First-principles data

When FeCrTeO₆ (space group P4₂nm) is calculated with r²SCAN+U, the electron effective mass in the ab plane is 2.0 m₀ and the electron effective mass me* along the c direction is 6.9 m₀.
We ran DFT (r2SCAN) on Ba₆Ti₅S₁₅F (space group C222₁) and found that its conduction-band effective mass along b is 2.3 m₀, its electron effective mass me* along the c direction is 3.6 m₀ and its electron effective mass along a is 6.8 m₀.